Simulation summary

CMgMoNi2 (P4/mmm, tetragonal) by PBEsol → density 6.885 g/cm³, mean distance to the nearest neighbour 2.104 Å, lattice constant a 3.844 Å, lattice constant c 4.076 Å, mean distance from the Mo site to its 2 nearest neighbours 2.038 Å
CoFeP2Sr (I-4m2, tetragonal) by PBEsol → energy of formation -0.94 eV/atom